We ran DFT-r2SCAN on ordered BaAg2Ga1.5Al0.5 (space group P-4m2, No. 115) and found that its interband contribution to ε2 at 0.5 eV is 83, its interband contribution to ε2 at 0.75 eV is 38, its interband contribution to ε2 at 1 eV is 31, its interband contribution to ε2 at 1.25 eV is 27, its interband contribution to ε2 at 1.5 eV is 28 and its interband contribution to ε2 at 2 eV is 14.